DFT results

When the gas-phase abstraction Ir(EtCp)(chd) + OH → Ir(cyclo[C(CH2CH2)CHCHCHCH])(chd) + H2O (chd: 1,3-cyclohexadiene) is calculated with PW6B95-D3(BJ)//ωB97X-D3(BJ) (remark: the same calculation in ωB97M-V missed its lab check on activation energies), the activation enthalpy ΔH‡ at 298 K for the doublet pathway from isolated reactants is -17.3 kJ/mol.